Computed values

HfZrTi₆O₁₆ [P1, No. 1] | DFT (PBE) | heat of formation: -3.15 eV atom⁻¹